Task: estimate the DFT (PBEsol) result for Na substituting for K in KH [Fm-3m] (1 in 16).
Answer: substitution energy 0.24 eV

Q: What does MACE-MPA-0 (machine-learned potential) give for tetragonal W5V3 [P4/mmm]?
A: The shear modulus (Hill average) is 97.85 GPa, the Young's modulus (Hill average) is 265.5 GPa, the elastic constant C11 is 484.7 GPa, the elastic constant C12 is 207.1 GPa, the elastic constant C13 is 222.5 GPa and the elastic constant C33 is 503.1 GPa.

Q: What does r2SCAN+rVV10 give for the (1 1 0) surface plane of orthorhombic Ni3Cs2S4 [Fmmm] (5.0 Å film) (remark: doubtful: the cells may differ in a second way, such as a distortion that only some of them made, so their differences needn't come from the stated change)?
A: The electron affinity is 2.76 eV.

Q: What does hybrid DFT (HSE06) give for the Nb_Ti defect (site 1 of 2) in orthorhombic Pt3Ti3GeSi2 [Imm2] (1 in 12)?
A: The calculated widest gap near the Fermi level is 1.443 eV and the calculated gap between filled and empty levels is 0.000 eV.

Task: estimate the DFT (r2SCAN) result for the Fe_V defect in mcbirneyite (V2Cu3O8) (1 in 4) (remark: doubtful: two programs disagree under PBEsol).
Answer: substitution energy 5.87 eV

Q: What does PBEsol+D3 give for a neutral Sr vacancy (site 3 of 3) in Sr6Sn2O [P21/c] (36-atom cell) (remark: doubtful: the moment doesn't fit the electron count, so bands are partly filled on this k-mesh)?
A: The net spin moment of the cell is 1.591 μB and the largest spin moment on one atom is 0.184 μB.

Q: What does optB88-vdW give for a (110) thin film of ordered AlP0.5As0.5 (about 8 Å thick, with Sb for the outermost As)?
A: The ionization potential is 5.53 eV.

Q: What does DFT (r2SCAN) give for the neutral P_In defect (4-fold site) in trigonal Al2In2N3P [P3m1] (32-atom cell, from the pure elements)?
A: The defect formation energy is -1.85 eV.

Task: estimate the DFT (PBEsol) result for the neutral Vac_Au defect (next to 4 Ag and 8 Au) in tetragonal AgAu6V [P4/mmm] (32-atom cell, from the pure elements).
Answer: defect formation energy 0.70 eV

Q: What does TM give for the (0 1 0) surface plane of orthorhombic TlRbCsSb [Imm2] (6.2 Å film) (remark: doubtful: it includes the strain energy of another functional's geometry)?
A: The surface energy is 0.19 J/m².

Task: estimate the PET-OMat-S (machine-learned potential) result for the neutral C_i defect in monoclinic NiC2N2S2 [C2/m] (42-atom cell, from the pure elements) (remark: doubtful: it includes the strain energy of another functional's geometry).
Answer: defect formation energy 2.43 eV

Q: What does r2SCAN+SOC give for Si substituting for Ga in GaAlAs2 [P-3m1] (1 in 9)?
A: The density of states within about 0.4 eV of the Fermi level is 0.308 states/eV per atom.

Q: What does hybrid DFT (HSE06) give for the (10-11) surface of Zr3O2 [R-3c] (9.2 Å film)?
A: The calculated band gap is 0.00 eV.

Q: What does r2SCAN+SOC give for tetragonal InPtRh2 [I4/mmm]?
A: The density of states within about 0.2 eV of the Fermi level is 1.175 states/eV per atom and the mean Fermi velocity is 1.996 10⁵ m/s.

Task: estimate the PET-OMAD-S+D3(BJ) (machine-learned potential) result for an atomically thin sheet of monoclinic Ga3SeS2 [Cm] (1 layer).
Answer: energy of formation -0.57 eV per atom

Q: What does DFT-LDA give for orthorhombic CdK2CsF5 [Immm]?
A: The calculated band gap is 4.04 eV.

Task: estimate the mBEEF result for the (0 0 1) surface plane of tetragonal MnScSi [P4/nmm] (13.3 Å film).
Answer: net moment 0.73 μB per atom

Task: estimate the hybrid DFT (HSE06) result for the Cu_Ru defect in hexagonal Ru3Sc3BP2 [P-62m] (16.7% Cu).
Answer: density of states within about 0.4 eV of the Fermi level 0.213 states/eV per atom

Q: What does DFT (PBEsol) give for the Ge_Ga defect in hexagonal GaV3C2 [P6_3/mmc] (1 in 8)?
A: The substitution energy is 0.14 eV.

Task: estimate the DFT (PBEsol) result for the neutral Hf_Ti defect in monoclinic Mo2TiHfN4 [C2/m] (32-atom cell) (remark: doubtful: it relaxed to a cell whose proportions differ from the given one's by over 8%).
Answer: density of states within about 0.4 eV of the Fermi level 0.369 states/eV per atom

Q: What does DFT-LDA give for an atomically thin sheet of monoclinic In2SSeTe [Cm] (2 layers) (remark: doubtful)?
A: The work function is 5.26 eV.

Task: estimate the DFT (r2SCAN) result for the Ca_Y defect in tetragonal YB4 [P4/mbm] (1 in 8).
Answer: lattice constant a 7.107 Å, lattice constant c 4.024 Å, mean distance from the doped site to its 18 nearest neighbours 2.825 Å and change in volume per atom 0.274 %

Q: What does hybrid DFT (HSE06) give for the Zr_Lu defect in trigonal LuH3 [P-3c1] (1 in 6) (remark: doubtful: the cell isn't fully relaxed)?
A: The calculated gap between filled and empty levels is 0.000 eV.

Task: estimate the hybrid DFT (HSE06) result for the neutral V_H defect (site 2 of 2) in trigonal CaH2CdO2Cl2 [P3m1] (32-atom cell, from the pure elements).
Answer: defect formation energy 3.02 eV

Q: What does HISS give for the (10-10) surface of LiYCu2P2 [P-3m1] (10.2 Å film) (remark: doubtful: it includes the strain energy of another functional's geometry)?
A: The surface energy is 1.57 J/m².

Q: What does HISS give for a (010) thin film of HgCd2Te3 (about 14 Å thick ({110} on the underlying cubic axes), with S for the outermost Te)?
A: The calculated band gap is 1.61 eV.

Q: What does DFT (r2SCAN) give for the neutral V_Sn defect in tetragonal SnAgBaNaS4 [I-4] (32-atom cell, from the pure elements)?
A: The defect formation energy is 5.45 eV.

Task: estimate the rVV10 result for a sheet of Pt4S3Se5 [Cm] (1 layer).
Answer: energy of formation -0.26 eV per atom

Q: What does DFT (r2SCAN) give for the S_B defect in hexagonal Ir3YB2 [P6/mmm] (1 in 12)?
A: The substitution energy is 1.39 eV.

Task: estimate the DFT (r2SCAN) result for the (11-20) surface plane of hexagonal SnTi4C2Se [P-6m2] (6.4 Å film).
Answer: surface energy 2.06 J/m²

Q: What does hybrid DFT (HSE06) give for the Na_Cu defect in delafossite InCuO2 (1 in 13)?
A: The calculated widest gap near the Fermi level is 1.732 eV and the calculated gap between filled and empty levels is 1.732 eV.

Task: estimate the DFT (PBEsol) result for the (100) surface of HfMoO4 [Cmmm] (6.7 Å film) (remark: doubtful).
Answer: surface energy 0.92 J/m²